crystal  system  functional  remark  result
a-In–Ga–Zn–O with cation ratio In:Ga:Zn = 2:3:1  O atom (bonded to 2 In and 1 Ga; 2.77 Å from the defect) at an O vacancy (charge 0; the missing O was bonded to 1 In, 1 Ga and 2 Zn; nearest metals Ga at 1.3 Å, Zn at 1.8 Å, Zn at 1.9 Å, In at 2.4 Å and In at 3.3 Å)  r2SCAN  such values missed their lab check; a learned potential made the glass  electric quadrupole coupling constant C_Q of the O-17 nucleus 5.54 MHz; ηQ 0.17
amorphous Ga2O3  O atom (bonded to 3 Ga; 3.32 Å from the defect) at an O vacancy (charge +2; the missing O was bonded to 3 Ga; nearest metals Ga at 2.4 Å, Ga at 2.5 Å, Ga at 2.7 Å, Ga at 3.1 Å and Ga at 3.7 Å)  HSE06 on r²SCAN geometries  such values missed their lab check; a learned potential made the glass; includes a lasting rearrangement of the glass  electric quadrupole coupling constant C_Q of the O-17 nucleus 6.72 MHz